PBEsol run on GaCuPt2 (P4/mmm, tetragonal) finished: logarithmic average phonon frequency ω_log = 11.7 meV, λ⟨ω²⟩ = 34 meV²
PBEsol run on Zr4RhCu (I422) finished: logarithmic average phonon frequency ω_log = 12.8 meV, clean-limit London penetration depth = 88 nm, clean-limit coherence length = 22 nm, relative width of the superconducting gap distribution on the Fermi surface = 25 %, λ⟨ω²⟩ = 202 meV²
PBEsol run on YLa (I4_1/amd, tetragonal) finished: logarithmic average phonon frequency ω_log = 7.7 meV, clean-limit London penetration depth = 77 nm, clean-limit coherence length = 15 nm, relative width of the superconducting gap distribution on the Fermi surface = 20 %, λ⟨ω²⟩ = 111 meV²
PBEsol run on AgTeS (P2_13, cubic) finished: logarithmic average phonon frequency ω_log = 8.6 meV, clean-limit London penetration depth = 79 nm, clean-limit coherence length = 51 nm, relative width of the superconducting gap distribution on the Fermi surface = 29 %, λ⟨ω²⟩ = 171 meV²
PBEsol run on ZnBaNa2 (P4mm, tetragonal) finished: logarithmic average phonon frequency ω_log = 6.9 meV, λ⟨ω²⟩ = 17 meV²
PBEsol run on Nb2Si (I4/mcm, tetragonal) finished: logarithmic average phonon frequency ω_log = 18.5 meV, clean-limit London penetration depth = 69 nm, clean-limit coherence length = 2081 nm, λ⟨ω²⟩ = 177 meV²
PBEsol run on Zn2Ba (P6/mmm, hexagonal) finished: logarithmic average phonon frequency ω_log = 6.6 meV, clean-limit London penetration depth = 53 nm, clean-limit coherence length = 386 nm, relative width of the superconducting gap distribution on the Fermi surface = 36 %, λ⟨ω²⟩ = 52 meV²
PBEsol run on CuLiAs (P4/nmm, tetragonal) finished: logarithmic average phonon frequency ω_log = 16.9 meV, λ⟨ω²⟩ = 134 meV², μ₀H_c(0 K) = 0 mT
PBEsol run on Pt2YLiAs2 (P6_3/mmc, hexagonal) finished: logarithmic average phonon frequency ω_log = 10.1 meV, clean-limit London penetration depth = 53 nm, clean-limit coherence length = 221 nm, relative width of the superconducting gap distribution on the Fermi surface = 67 %, λ⟨ω²⟩ = 123 meV²
PBEsol run on GaLi4Ge3 (P4/mmm, tetragonal) finished: logarithmic average phonon frequency ω_log = 16.0 meV, clean-limit London penetration depth = 30 nm, clean-limit coherence length = 314 nm, relative width of the superconducting gap distribution on the Fermi surface = 43 %, λ⟨ω²⟩ = 255 meV²
PBEsol run on InAuTi6 (Pm-3, cubic) finished: logarithmic average phonon frequency ω_log = 21.7 meV, clean-limit London penetration depth = 80 nm, clean-limit coherence length = 112 nm, relative width of the superconducting gap distribution on the Fermi surface = 49 %, λ⟨ω²⟩ = 285 meV²
PBEsol run on Tc4AcGe2 (Cmmm, orthorhombic) finished: logarithmic average phonon frequency ω_log = 18.3 meV, clean-limit London penetration depth = 80 nm, clean-limit coherence length = 301 nm, relative width of the superconducting gap distribution on the Fermi surface = 59 %, λ⟨ω²⟩ = 215 meV²
PBEsol run on In2PtBa (Cmcm, orthorhombic) finished: logarithmic average phonon frequency ω_log = 8.5 meV, λ⟨ω²⟩ = 36 meV²
PBEsol run on SnAg3 (Pm-3m, cubic) finished: logarithmic average phonon frequency ω_log = 9.2 meV, λ⟨ω²⟩ = 42 meV²
PBEsol run on TiTa6W (R3m) finished: logarithmic average phonon frequency ω_log = 14.1 meV, clean-limit London penetration depth = 48 nm, clean-limit coherence length = 35 nm, relative width of the superconducting gap distribution on the Fermi surface = 24 %, λ⟨ω²⟩ = 236 meV²
PBEsol run on RaAgO2 (P4/mmm) finished: logarithmic average phonon frequency ω_log = 29.7 meV, λ⟨ω²⟩ = 342 meV²
PBEsol run on BeIr3CaB (P-6m2, hexagonal) finished: logarithmic average phonon frequency ω_log = 13.8 meV, clean-limit London penetration depth = 46 nm, clean-limit coherence length = 2358 nm, λ⟨ω²⟩ = 240 meV²
r2SCAN run on AgCa2Si3 (Fmmm, orthorhombic) finished: logarithmic average phonon frequency ω_log = 20.1 meV, twice the first moment of the Eliashberg function α²F(ω) in r2SCAN = 103 meV²
PBEsol run on Be2IrRu (Fm-3m, cubic) finished: logarithmic average phonon frequency ω_log = 16.7 meV, clean-limit London penetration depth = 26 nm, clean-limit coherence length = 147 nm, relative width of the superconducting gap distribution on the Fermi surface = 55 %, λ⟨ω²⟩ = 389 meV²
PBEsol run on TiCuS2 (R3m, rhombohedral) finished: logarithmic average phonon frequency ω_log = 16.0 meV, clean-limit London penetration depth = 65 nm, clean-limit coherence length = 112 nm, relative width of the superconducting gap distribution on the Fermi surface = 70 %, λ⟨ω²⟩ = 292 meV²
PBEsol run on BeCuLi4Ge2 (P-6m2, hexagonal) finished: logarithmic average phonon frequency ω_log = 14.4 meV, λ⟨ω²⟩ = 277 meV²
PBEsol run on GaAgCa2 (Fm-3m, cubic) finished: logarithmic average phonon frequency ω_log = 8.6 meV, clean-limit London penetration depth = 43 nm, clean-limit coherence length = 1927 nm, λ⟨ω²⟩ = 65 meV²
PBEsol run on GaZr3 (Pm-3m, cubic) finished: logarithmic average phonon frequency ω_log = 16.0 meV, clean-limit London penetration depth = 58 nm, clean-limit coherence length = 833 nm, λ⟨ω²⟩ = 128 meV²
PBEsol run on BiAuZr6 (Pm-3, cubic) finished: logarithmic average phonon frequency ω_log = 14.8 meV, clean-limit London penetration depth = 70 nm, clean-limit coherence length = 912 nm, λ⟨ω²⟩ = 117 meV²